Calculated properties

1. Ga6AlAs4Sb3 in Cm, neutral Al-on-Sb antisite (site 2 of 3), 42-atom cell: r2SCAN calculated gap between filled and empty levels 0.000 eV
2. HgSnSe in P3m1: LDA calculated gap between filled and empty levels 0.132 eV
3. Na2FeSe2 in Ibam, Ga substituting for Fe, 1 in 6: MN15-L (remark: not the ground state) calculated gap between filled and empty levels 0.331 eV
4. wolframite-type MgWO4 in P2/c, Re atom occupying a W lattice site, on 1 of 4 sublattice sites: DD-r²SCANH calculated gap between filled and empty levels 2.831 eV, net spin moment of the cell 1 μB